Within HSE06, sodium at the calcium position in Al4AuPd3Ca2 (P-4m2) (1 in 8) (remark: doubtful: it includes the strain energy of another functional's geometry) is found to have a substitution energy of 1.36 eV.